First-principles data

diamond cubic Si (Fd-3m), interstitial Rh, charge +1, spin 1, about Td symmetry, nucleus: Si with 4 Si at 2.35 Å, 5.93 Å from the atom with the most spin, mean of 12 alike by DD-PBE0 on HSE06 geometries -> net spin on the atom (in its Voronoi cell) 0.005 electrons
an In dangling bond (backed by two As and one O) with added F near the interface of Al2O3 on In-terminated InAs(001), 0.5 Å into the InAs from interface 2, the lower cation-terminated (001) face of InAs against Al2O3 by DFT (r2SCAN) (remark: one site in one model; shallow levels aren't counted; a lower structure may be missing; the passivant also bonds to other atoms; includes a wider rearrangement of the stack) -> stable charge across the gap of InAs 0.00 e
bare m-HfO2(001) surface, surface Hf atom (bonded to 6 O, and to Cl of the adsorbate; 1.1 Å below the adsorbate-free surface's top heavy atom) beside intact adsorbed TiCl4, adsorbed at an areal density of 0.95/nm² by r²SCAN on r²SCAN+rVV10 geometries (remark: the surface is metastable, as it has a lower form; at best metastable, as a reacted form is lower) -> Bader charge of Hf (ground state) 2.62 e, Bader charge of Hf (with the core hole, counting its charge) 2.74 e
β-Si3N4(0001) slab terminated by 6.0 NH2 and 6.0 NH per square nanometer of surface, O atom (in a molecule with no bond to the surface; bonded to H and C; accepting an H bond from N, donating an H bond to N) of intact adsorbed EtCOOH, adsorbed at an areal density of 0.67/nm² by r²SCAN on r²SCAN+rVV10 geometries -> Bader charge of O (ground state) -1.25 e, Bader charge of O (with the core hole, counting its charge) -0.73 e, adsorbate's gain of Bader electrons with the core hole (which overstates the charge transfer) 0.15
single Rh atom adsorbed on monolayer WS2 by r²SCAN+rVV10 -> distance to the nearest S atom (at its lowest site) 2.25 Å, height above the clean surface's outermost atom (at its lowest site) 1.22 Å, Bader charge (at its lowest site) 0.25 e, magnitude of its Hirshfeld spin moment (at its lowest site) 0.71 μB
h-BN (P63/mmc, #194), Mg_B, at the measured lattice, charge +1, spin 1, about C3v symmetry, nucleus: N with 2 B at 1.43 Å and 1 Mg at 1.99 Å, with the most spin, mean of 3 alike by hybrid DFT (HSE06) -> principal ¹⁴N hyperfine value (smallest in size) 9.58 MHz, principal ¹⁴N hyperfine value (middle in size) 10.1 MHz, principal ¹⁴N hyperfine value (largest in size) 52.2 MHz, core-polarization part of the isotropic ¹⁴N hyperfine coupling -14.0 MHz
otherwise H-covered AlN(0001)-2×2 with N adatoms, reaction OH* + H* → H2O(g) (recombinative desorption) at an adatom and the nearest rest atom (N-H and Al-OH), 1.00 nm² cell by rev-vdW-DF2//r²SCAN+rVV10 (remark: r2SCAN+rVV10 missed its lab check on barriers; other bonds change too; the saddle may be that of another motion) -> reverse barrier (from the adsorbed products) 1.09 eV, overall barrier (largest rise from any state to a later one, desorption included) 4.06 eV
the gas-phase dissociation Zr(NMe2)3(OSiH3)⁻ → Zr(NMe2)2(OSiH3) + NMe2⁻ by ωB97M-V//ωB97X-D3(BJ) (remark: not checked against measurements; the ion is at best metastable) -> dissociation energy at 0 K 3.02 eV
amorphous Ga-Zn oxide (Ga:Zn = 1:5), Zn atom (bonded to 4 O at 1.90 to 2.06 Å), defect-free, quenched sample 7 by HSE06 on r²SCAN geometries (remark: such values missed their lab check; a learned potential made the glass) -> quadrupole coupling C_Q of ⁶⁷Zn -12.7 MHz
amorphous In-Ga-Zn-O (In:Ga:Zn = 3:1:2), O atom (bonded to 3 In and 1 Ga; 3.72 Å from the defect) at an O vacancy holding two H (charge +2; as one H on metal and a hydroxyl; the missing O was bonded to 1 In and 2 Zn; nearest metals Zn at 1.9 Å, Zn at 2.0 Å, In at 2.1 Å, In at 3.3 Å and Ga at 3.4 Å) by LAK on r²SCAN geometries (remark: such values missed their lab check; a learned potential made the glass) -> quadrupole coupling C_Q of ¹⁷O 1.53 MHz
interstitial H in amorphous In-Ga-Mg-O with an In:Ga:Mg atomic ratio of 1:1:1, average of all samples by HSE06 + transition-state theory with r²SCAN prefactors (remark: a learned potential made the glass; the activation energy is too high, to judge by measurements on In-Ga-Zn oxides) -> log10 of the defect's diffusivity in cm²/s (charge +1, at 100 °C) -19.8, log10 of the defect's diffusivity in cm²/s (charge +1, at 200 °C) -15.8, log10 of the defect's diffusivity in cm²/s (charge +1, at 300 °C) -13.2, log10 of the defect's diffusivity in cm²/s (charge +1, at 400 °C) -11.4
free pair of neutral lutetium and rhenium atoms, pair energy minus the sum of the isolated-atom energies, lowest state found by scalar-relativistic LDA (remark: not checked against measurements; lacks spin-orbit coupling, which matters here) -> interaction energy (1.1 Å apart) 149.3 eV, interaction energy (1.2 Å apart) 88.64 eV, interaction energy (1.3 Å apart) 52.00 eV, interaction energy (1.4 Å apart) 29.60 eV, interaction energy (1.5 Å apart) 16.01 eV, interaction energy (1.6 Å apart) 7.976 eV